compound	system	theory	remark	result
amorphous GeS2	one CO2 molecule, at one cell's bottleneck, centred 1.87 Å from the nearest atom of the undisturbed glass, closest contact O to S 2.87 Å	r2SCAN+rVV10	not checked against measurements; a learned potential made the glass; a structure isn't fully relaxed	activation energy for diffusion, from the most stable site to the top of the easiest path through the glass 0.75 eV
SiBCN (amorphous, 8 at% H, model formula Si28B24N54C8H10)	one NO molecule, at one cell's bottleneck, in a ring of 5 Si, 2 B and 7 N atoms, centred 1.27 Å from the nearest atom of the undisturbed glass, closest contact N to H 2.08 Å	PBE0-D3(BJ) on r2SCAN+rVV10 geometries	not checked against measurements; the glass is a bond-switching model; the search can miss sites where the gas takes an electron or reacts; for the intact gas, which may also react with the glass; a structure isn't fully relaxed; another electronic state may be lower	activation energy for diffusion, from the most stable site to the top of the easiest path through the glass 1.07 eV
amorphous Hf2Si2O5N2	one He atom	rev-vdW-DF2 on r2SCAN+rVV10 geometries	not checked against measurements; a learned potential made the glass; in some cells a structure isn't fully relaxed	5-cell median of the bottleneck energy on the easiest diffusion path through the glass, relative to the most stable site 0.92 eV
a-TiSi2O6	one He atom, at one cell's bottleneck, in a ring of 2 Ti, 4 Si and 6 O atoms, centred 2 Å from the nearest atom of the undisturbed glass, closest contact He to O 2.32 Å	rev-vdW-DF2 on r2SCAN+rVV10 geometries	not checked against measurements; a learned potential made the glass; counted from a lower form of the glass	activation energy for diffusion, from the most stable site to the top of the easiest path through the glass 0.38 eV
a-LaAlO3	one He atom, at one cell's bottleneck, in a ring of 3 Al, 1 La and 4 O atoms, centred 2.04 Å from the nearest atom of the undisturbed glass, closest contact He to O 2.20 Å	PBE0-D3(BJ) on r2SCAN+rVV10 geometries	not checked against measurements; a learned potential made the glass; a lower site may be missing	activation energy for diffusion, from the most stable site to the top of the easiest path through the glass 0.86 eV
amorphous GeSe2	one Kr atom	r2SCAN+rVV10	not checked against measurements; a learned potential made the glass; in some cells counted from a lower form of the glass, or one of the path's saddles is unconfirmed, so the barrier may be too low	5-cell median of the bottleneck energy on the easiest diffusion path through the glass, relative to the most stable site 1.09 eV; ZPE-corrected diffusion barrier (highest point on the lowest-barrier path through the glass, relative to the most stable site, median of 5 cells) 1.09 eV
a-Ta3N5	one He atom	PBE0-D3(BJ) on r2SCAN+rVV10 geometries	not checked against measurements; a learned potential made the glass; in some cells counted from a lower form of the glass	5-cell median of the bottleneck energy on the easiest diffusion path through the glass, relative to the most stable site 1.52 eV
a-SiO_x with x = 1.5 (simulation cell: Si44O66)	one N2 molecule	rev-vdW-DF2 on r2SCAN+rVV10 geometries	not checked against measurements; the glass is a bond-switching model; in some cells the top is approximate, as no saddle converged, or a lower site may be missing	5-cell median of the bottleneck energy on the easiest diffusion path through the glass, relative to the most stable site 1.27 eV